DFT results

DFT-LDA gives the NiAuSb(110) surface (F-43m, no. 216) (8.5 Å film) a work function of 5.03 eV.

r2SCAN meta-GGA predicts that the Ga<sub>3</sub>ZnCa(100) surface (I4mm, no. 107) (4.1 Å film) has a work function of 4.09 eV.

DFT (PBEsol) gives the Pd<sub>3</sub>Pt<sub>4</sub>Ir(100) surface (I4/mmm, no. 139) (9.7 Å film) a work function of 5.52 eV.

MS1 gives the dinickel boride(001) surface (Pnma, no. 62) (6.2 Å film) a work function of 4.78 eV.

r2SCAN meta-GGA predicts that the (010) surface of Ca3Al2Ge4 (C2/m) (4.1 Å film) has a work function of 3.57 eV.

HISS gives a thin (110)-oriented layer of Pt<sub>2</sub>YCa (about 10 Å thick (on the ordered crystal's own axes), with Cd for the outermost Ca) a work function of 3.63 eV.

DFT (PBEsol) predicts that the NiCoRu(010) surface (Pmm2, no. 25) (8.9 Å film) has a work function of 4.88 eV.

r2SCAN meta-GGA gives the Zn<sub>3</sub>PdY<sub>3</sub>Ge<sub>2</sub>(10-10) surface (P-62m, no. 189) (17.8 Å film) a work function of 3.03 eV.

SCAN+rVV10 gives a thin (100)-oriented layer of ZrScMg (about 8 Å thick, with Cd for the outermost Mg) a work function of 3.42 eV.

HISS predicts that the (0001) surface of Ag3ZnIn3 (P63/mmc) (8.9 Å film) has a work function of 4.21 eV.

r2SCAN meta-GGA predicts that the Bi<sub>3</sub>Se<sub>3</sub>O(0001) surface (P6<sub>3</sub>/m, no. 176) (15.1 Å film) has a work function of 3.43 eV.

DFT (PBEsol) gives a thin (100)-oriented layer of AlCo<sub>2</sub>Ti (about 9 Å thick (on the ordered crystal's own axes), with Ni for the outermost Al) (remark: doubtful: the cells may be in different spin or electronic states, so their differences needn't come from the stated change) a work function of 4.17 eV.